| Formula | Symmetry | System | Functional | Remark | Result |
|---|---|---|---|---|---|
| Hf3Ge3N8 | R3 | - | vdW-DF-C09 | doubtful | reciprocal of the direction-averaged inverse hole effective mass 1.675 m0 |
| ZnCsBr3 | P6_3/mmc | - | GGA-PBEsol | doubtful | reciprocal of the direction-averaged inverse hole effective mass 1.028 m0 |
| ordered AlP0.25As0.75 | Pmm2 | (001)-plane biaxial strain: -1.6% | PBEsol+D3(BJ) | doubtful | reciprocal of the direction-averaged inverse hole effective mass 0.418 m0 |
| Ge3SiO8 | P2/m | -1% biaxial strain in the (100) plane | PW91 | - | reciprocal of the direction-averaged inverse hole effective mass 1.389 m0; total energy per atom referenced to zero strain 2.590 meV/atom; ⟨σ∥⟩ (tension positive) -4.147 GPa |
| In2Ge2O7 | Fd-3m | +2.4% biaxial strain in the (001) plane | r²SCAN | doubtful | reciprocal of the direction-averaged inverse hole effective mass 1.144 m0; total energy per atom referenced to zero strain 15.82 meV/atom |
| W2Mo2S5Se3 | - | sheet, +2.4% uniaxial strain in its plane, at right angles to a shortest lattice vector | r²SCAN | - | reciprocal of the direction-averaged inverse hole effective mass 2.251 m0; total energy per atom referenced to zero strain 6.513 meV/atom; 2D uniaxial stress σ (positive in tension) 2.905 N/m |
| ordered W0.5Mo0.5SSe | Pm | (001) biaxial strain, ε∥ = -1.5%, ε⊥ = 0 | r²SCAN | - | reciprocal of the direction-averaged inverse hole effective mass 0.844 m0 |
| ordered ZnS0.25Se0.5Te0.25 | Pmm2 | uniaxial strain ε = -2% along [100] | vdW-DF-cx | doubtful | reciprocal of the direction-averaged inverse hole effective mass 0.261 m0 |